La on Al's site in alpha-Al2O3 (R-3c) (charge 0, atom: O with 4 Al at 1.88 to 2.09 Å and 1 La at 2.85 Å, 2.9 Å from the defect) was studied in r²SCAN, where its net Bader charge on O in the ground state equals -1.67 e and its Bader charge difference Δq of O (defective minus pristine crystal) equals 0.00 e.
Within r²SCAN, a carbon–vacancy defect pair ($\mathrm{C_{O}}$–$\mathrm{Va_{O}}$) in monoclinic ZrO$_{2}$ (charge state 0, at two O sites coordinated by 3 Zr at 2.05–2.16 Å and 4 Zr at 2.15–2.27 Å, respectively) is found to have a Bader charge on a single O atom at 5.0 Å from the defect centre of -1.33 e, a Bader charge on a single Zr atom at 5.0 Å from the defect centre of 2.66 e and a Bader charge on a single O atom at 5.1 Å from the defect centre of -1.35 e.
Within r²SCAN on r²SCAN+rVV10 geometries, a surface O atom (bonded to H and Si, and to Al of the adsorbate; donating an H bond to O; 0.2 Å below the adsorbate-free surface's top heavy atom) beside the adsorbed product of the step O-AlMe2* + O3 → O-AlMe(CH2-OOOH)* (earlier: AlMe3 monomer binds at O-H and loses Me as CH4) on (101)-oriented α-cristobalite SiO$_{2}$ with a single-silanol surface concentration of 4.9 × 10¹⁴ cm⁻² (0.61 nm⁻² coverage) (remark: the product may have lower forms) is found to have an O Bader charge (ground state) of -1.55 e and a Bader charge of O with the core hole (hole charge included) of -0.97 e.
Within r²SCAN on r²SCAN+rVV10 geometries, an O atom (bonded to H and C; donating an H bond to O) of intact adsorbed EtCOOH on 0.5 ML O(3-fold hollow)/Mo(110)-(2×1) (0.89 nm⁻² coverage) is found to have an O Bader charge (ground state) of -1.21 e, a Bader charge of O with the core hole (hole charge included) of -0.75 e and a Bader electrons gained by the adsorbate upon core-hole creation (overestimates the charge transfer) of 0.64.
Within r²SCAN on r²SCAN+rVV10 geometries, an O atom (in ClMoO2; bonded to Mo; one of 2 alike) of the adsorbed product of the step N-H* + MoO2Cl2 → N-MoO2Cl* + HCl on NH$_{2}$/H-terminated Si(100)-(2×1) (one of each per dimer, all NH$_{2}$ on the same side of the dimer row) (0.85 nm⁻² coverage) (remark: the product may have lower forms; less sure, as electrons probably drifted into a level that the hole pulls down) is found to have a Bader charge of O with the core hole (hole charge included) of -0.58 e and a Bader electrons gained by the adsorbate upon core-hole creation (overestimates the charge transfer) of 0.41.
Within r²SCAN, a titanium-on-silicon substitution in Si$_{2}$N$_{2}$O (Cmc2$_{1}$) (net charge 0 e) is found to have a Bader charge on a single O atom at 1.8 Å from the defect centre of -1.40 e, a mean Bader charge per atom for 3 N atoms lying 1.9 Å from the defect center of -2.05 e, a mean Bader charge per atom for 4 Si atoms lying 3.0 Å from the defect center of 3.13 e, a Bader charge on a single Si atom at 3.1 Å from the defect centre of 3.13 e, a mean Bader charge per atom for 2 N atoms lying 3.2 Å from the defect center of -2.31 e and a mean Bader charge per atom for 2 Si atoms lying 3.2 Å from the defect center of 3.12 e.
Within r²SCAN, an indium–magnesium defect pair ($\mathrm{In_{Zn}}$–$\mathrm{Mg_{Zn}}$) in zinc oxide (ZnO) (net charge +1 e) is found to have a Bader charge on a single O atom at 1.2 Å from the defect centre of -1.34 e, a Bader charge on a single O atom at 2.0 Å from the defect centre of -1.36 e, a mean Bader charge per atom for 2 O atoms lying 2.7 Å from the defect center of -1.26 e, a mean Bader charge per atom for 4 Zn atoms lying 2.9 Å from the defect center of 1.27 e, a mean Bader charge per atom for 2 O atoms lying 3.1 Å from the defect center of -1.36 e and a Bader charge on a single O atom at 3.5 Å from the defect centre of -1.26 e.
A phosphorus-on-indium substitution in bixbyite In$_{2}$O$_{3}$ (Ia-3) (charge +2, on the In site with 6 O at 2.13 to 2.23 Å, atom: O with 1 P at 1.59 Å and 3 In at 2.37 to 2.44 Å, 1.6 Å from the defect) was studied in r²SCAN, where its net Bader charge on O in the ground state equals -1.48 e and its Bader charge difference Δq of O (defective minus pristine crystal) equals -0.19 e.
An O atom (bonded to Ru; one of 2 alike) of intact adsorbed RuO4 on (0001) surface of ruthenium with every fcc hollow occupied by one hydrogen atom (0.99 nm⁻² coverage) was studied in r²SCAN on r²SCAN+rVV10 geometries (remark: at best metastable, as a reacted form is lower), where its O Bader charge (ground state) equals -0.61 e.
Within r²SCAN, a vacancy–vacancy defect pair ($\mathrm{Va_{Ge}}$–$\mathrm{Va_{O}}$) in rutile GeO$_{2}$ (net charge -2 e) is found to have a mean Bader charge per atom for 2 O atoms lying 3.4 Å from the defect center of -1.28 e, a Bader charge on a single Ge atom at 3.5 Å from the defect centre of 2.59 e, a Bader charge on a single O atom at 3.5 Å from the defect centre of -1.29 e, a Bader charge on a single O atom at 3.6 Å from the defect centre of -1.28 e, a Bader charge on a single Ge atom at 3.8 Å from the defect centre of 2.56 e and a Bader charge on a single Ge atom at 4.2 Å from the defect centre of 2.57 e.
An aluminum–hydrogen defect pair ($\mathrm{Al_{Mg}}$–$\mathrm{H_{i}}$) in magnesium oxide (MgO) (net charge 0 e) was studied in r²SCAN, where its mean Bader charge per atom for 2 O atoms lying 3.4 Å from the defect center equals -1.65 e, its Bader charge on a single Mg atom at 3.5 Å from the defect centre equals 1.68 e, its Bader charge on a single O atom at 3.6 Å from the defect centre equals -1.69 e, its Bader charge on a single Mg atom at 4.5 Å from the defect centre equals 1.66 e and its Bader charge on a single Mg atom at 5.1 Å from the defect centre equals 1.66 e.
Within r²SCAN on r²SCAN+rVV10 geometries, an O atom (bonded to C) of intact adsorbed CoCp(CO)2 on clean Ir(111) (0.98 nm⁻² coverage) (remark: partly dissociated, with a bond stretched by over 18%; at best metastable, as a reacted form is lower) is found to have an O Bader charge (ground state) of -1.15 e, a Bader charge of O with the core hole (hole charge included) of -0.74 e and a Bader electrons gained by the adsorbate upon core-hole creation (overestimates the charge transfer) of 0.88.
An O atom (in C5O5W; bonded to C, and to Rh of the surface) of the adsorbed product of the step W(CO)5* → W(CO)4* + CO* (earlier: W(CO)6 dissociates at its bond to CO) on bare Rh(111) (coverage 1.01 per nm²) was studied in r²SCAN on r²SCAN+rVV10 geometries (remark: the product may have lower forms), where its O Bader charge (ground state) equals -1.15 e, its Bader charge of O with the core hole (hole charge included) equals -0.75 e and its Bader electrons gained by the adsorbate upon core-hole creation (overestimates the charge transfer) equals 0.81.
An O atom (bonded to C; one of 3 alike) of intact adsorbed Mo(CO)6 on bare (110) face of RuAl (1.00 nm⁻² coverage) was studied in r²SCAN on r²SCAN+rVV10 geometries (remark: at best metastable, as a reacted form is lower), where its O Bader charge (ground state) equals -1.12 e and its spread of the O 1s initial-state shifts across like atoms (highest minus lowest) equals 0.19 eV.
A tin–oxygen defect pair ($\mathrm{Sn_{Ga}}$–$\mathrm{O_{i}}$) in indium gallium zinc oxide (InGaZnO$_{4}$) (P2/m) (net charge -1, row-wise ordering of Ga and Zn atoms) was studied in r²SCAN, where its mean Bader charge per atom for 2 O atoms lying 3.1 Å from the defect center equals -1.26 e, its mean Bader charge per atom for 2 Zn atoms lying 3.2 Å from the defect center equals 1.34 e, its Bader charge on a single O atom at 3.3 Å from the defect centre equals -1.31 e, its Bader charge on a single In atom at 3.9 Å from the defect centre equals 1.94 e, its Bader charge on a single Ga atom at 4.0 Å from the defect centre equals 1.92 e and its Bader charge on a single O atom at 4.4 Å from the defect centre equals -1.31 e.
An O atom (bonded to H and C; donating an H bond to O) of intact adsorbed HCOOH on hydroxylated monoclinic HfO$_{2}$ (-111) facet with 2.3 terminal OH and 2.3 μ-OH groups per nm² (0.76 nm⁻² coverage) was studied in r²SCAN on r²SCAN+rVV10 geometries (remark: at best metastable, as a reacted form is lower), where its O Bader charge (ground state) equals -1.25 e, its Bader charge of O with the core hole (hole charge included) equals -0.73 e and its Bader electrons gained by the adsorbate upon core-hole creation (overestimates the charge transfer) equals 0.21.